compound & symmetry & measured & theory & remark & result \\
\hline
AsGa$_{3}$Pt$_{4}$Sr$_{2}$ & No. 115 & - & r²SCAN & - & mean Bader basin volume (Sr) 17.8 Å³; mean Bader basin volume (Pt) 25.0 Å³; mean Bader basin volume (Ga) 14.6 Å³; mean Bader basin volume (As) 18.8 Å³ \\
YCu3Au2 & P6/mmm & - & r²SCAN & - & resistivity times mean free path along worst axis 14.8 ×10⁻¹⁶ Ω m² \\
C$_{9}$H$_{14}$Br$_{5}$Cu$_{2}$N & No. 2 & - & r2SCAN+rVV10 & - & elastic constant (C11) 25.0 GPa; elastic constant (C12) 10.5 GPa; elastic constant (C13) 8.0 GPa; elastic constant (C22) 17.8 GPa; elastic constant (C23) 9.9 GPa; elastic constant (C33) 20.7 GPa \\
Al$_{3}$Ca$_{2}$Cu$_{2}$ & No. 12 & - & r²SCAN & - & states at the Fermi level 0.40 per eV per atom \\
BiInSn$_{2}$ & No. 139 & - & r2SCAN+rVV10 & - & elastic constant (C11) 110 GPa; elastic constant (C12) 23.3 GPa; elastic constant (C13) 22.6 GPa; elastic constant (C33) 113 GPa; elastic constant (C44) 3.8 GPa; elastic constant (C66) 1.1 GPa \\
CaGa$_{4}$O$_{7}$ & No. 15 & - & r²SCAN & - & electrons per atom (filled shells, Ga 4s) 0.5; band centre from the valence band top (filled shells, Ga 4s) -5.46 eV; electrons per atom (filled shells, Ga 4p) 0.7; band centre from the valence band top (filled shells, Ga 4p) -3.13 eV; electrons per atom (filled shells, O 2p) 5.0; band centre from the valence band top (filled shells, O 2p) -2.08 eV \\
ZrRhCu4 & F-43m & - & r²SCAN & - & field gradient Vzz (Zr) 0.00 ×10²¹ V/m²; field gradient Vzz (Rh) 0.00 ×10²¹ V/m²; field gradient Vzz (Cu) -0.80 ×10²¹ V/m²; field gradient's asymmetry (Cu) 0.00; quadrupole coupling size (Cu) 4.24 MHz; highest NQR line (Cu) 2.12 MHz \\
Al$_{2}$CrIr$_{2}$PdTi$_{2}$ & No. 115 & - & r²SCAN & - & plasma frequency 3.24 eV; rms Fermi velocity 3.59 ×10⁵ m/s; resistivity times mean free path 18.5 ×10⁻¹⁶ Ω m²; lowest plasma frequency 3.17 eV; highest plasma frequency 3.38 eV; resistivity times mean free path along best axis 18.4 ×10⁻¹⁶ Ω m² \\
IrMgNiZr & No. 216 & - & r²SCAN & - & colour CIELAB (L*) 70; colour CIELAB (a*) -6; colour CIELAB (b*) 0.00; colour CIELAB (C*) 6 \\
Ca$_{2}$MgRh$_{4}$Sb$_{3}$ & No. 115 & - & r²SCAN & - & width of hyperbolic range 0.00 eV; mean interband ε2 from 800 to 2500 nm 33 \\
Ir$_{5}$Nb$_{4}$Zr & No. 123 & - & r²SCAN & metallic, and in good metals electrons carry most of the heat & bulk over shear modulus 2.72; longitudinal sound speed 5.14 km/s; transverse sound speed 2.55 km/s; mean sound speed 2.86 km/s; Debye temperature 337 K; minimum lattice thermal conductivity 0.89 W/(m K) \\
ScHf2Ru4Al & R-3m & - & r²SCAN & - & mean Bader charge (Sc) 1.52 e; mean Bader charge (Hf) 1.54 e; mean Bader charge (Ru) -1.56 e; mean Bader charge (Al) 1.63 e \\
CLa$_{2}$N$_{6}$Si$_{4}$ & No. 62 & - & r²SCAN & - & mean Bader charge (La) 2.02 e; mean Bader charge (Si) 3.08 e; mean Bader charge (C) -2.87 e; mean Bader charge (N) -2.25 e \\
GeLa$_{2}$Pt$_{4}$Si$_{3}$ & No. 115 & - & r²SCAN & - & formation energy -1.1 eV per atom \\
FeMnO$_{6}$Sr$_{2}$ & No. 225 & - & r2SCAN+U & - & shear modulus 100 GPa; Young's modulus 246 GPa; Poisson ratio 0.22; density 5.57 g/cm³; hydrostatic bulk modulus 149 GPa; universal anisotropy index 0.03 \\
BiTeTh & No. 129 & - & r2SCAN+rVV10 & - & permittivity at 633 nm (ε1) 9.2; permittivity at 633 nm (ε2) 7.5 \\
O$_{10}$RaSc$_{2}$Si$_{3}$ & No. 11 & - & r²SCAN & - & nearest neighbours (Si–O) 1.60 Å; nearest neighbours (Sc–O) 2.04 Å; nearest neighbours (Ra–O) 2.77 Å \\
AlPt$_{5}$Ti$_{4}$ & No. 123 & - & r²SCAN & - & formation energy -0.9 eV per atom \\
FGdHI & No. 166 & - & r2SCAN+rVV10 & - & formation energy -2.3 eV per atom \\
B$_{2}$NbO$_{6}$Yb & No. 148 & - & r²SCAN & - & quadrupole coupling size (B) 2.69 MHz; highest NQR line (B) 1.35 MHz; field gradient Vzz (O) -6.10 ×10²¹ V/m²; field gradient's asymmetry (O) 0.83; quadrupole coupling size (O) 3.77 MHz; highest NQR line (O) 1.03 MHz \\
La2Pd3AuAl4 & P-4m2 & - & r²SCAN & - & colour CIELAB (L*) 81; colour CIELAB (a*) 1; colour CIELAB (b*) 6; colour CIELAB (C*) 6 \\
Cl$_{5}$FeMn & No. 15 & - & r2SCAN+U+rVV10 & - & formation energy -1.2 eV per atom \\
AsClZn$_{2}$ & No. 122 & - & r²SCAN & - & energy above hull 36 meV/atom; cohesive energy 2.40 eV/atom; density 4.30 g/cm³ \\
O$_{4}$TaTl & No. 13 & - & r2SCAN with spin–orbit coupling & - & r2SCAN gap with the coupling 2.70 eV \\
AgSe$_{3}$ThTl & No. 63 & - & r2SCAN+rVV10 & - & hole mass (along a) 0.97 m_e; hole mass (along b) 1.8 m_e; hole mass (along c) 3.1 m_e \\
Co$_{2}$Cr$_{3}$Mn$_{3}$O$_{16}$ & No. 8 & - & r2SCAN+U & - & volume 10 Å³ per atom \\
GdAmV2O8 & I-4m2 & - & r²SCAN & - & energy above hull 1 meV/atom; cohesive energy 6.33 eV/atom; density 6.23 g/cm³; formation energy with spin-orbit coupling -3.143 eV/atom \\
Bi$_{2}$Te$_{3}$ & No. 160 & Bi2Te3 (tetradymite, R-3m): electron mass 0.58 m_e (density-of-states) & HSE06 with spin–orbit coupling & - & mean electron effective mass 0.25 electron masses \\
Ba$_{3}$CeO$_{9}$Pu$_{2}$ & No. 164 & - & r²SCAN & - & nearest neighbours (Pu–O) 2.19 Å; nearest neighbours (Ce–O) 2.23 Å; nearest neighbours (Ba–O) 3.10 Å \\
Cr$_{2}$MnTe$_{6}$Tl$_{2}$ & No. 12 & - & r2SCAN+rVV10 & - & band centre from the Fermi level (filled shells, Cr 3d) -2.21 eV; electrons per atom (filled shells, Te 5s) 1.8; band centre from the Fermi level (filled shells, Te 5s) -11.20 eV; electrons per atom (filled shells, Te 5p) 4.4; band centre from the Fermi level (filled shells, Te 5p) -2.72 eV \\
KFe2Mo2O10H3 & C2/m & - & r2SCAN+U & - & hole mass (along a) 6.8 m_e; hole mass (along b) 15 m_e \\
GaNiZn & No. 47 & - & r²SCAN & - & unscreened plasma energy of free electrons 6.47 eV; least unscreened plasma energy over polarisations 5.66 eV; lowest plasmon 14.39 eV; plasmonic quality −ε1/ε2 at 633 nm 0.41; sunlight absorbed by an opaque piece 39 %; daylight through a 10 nm film 47 % \\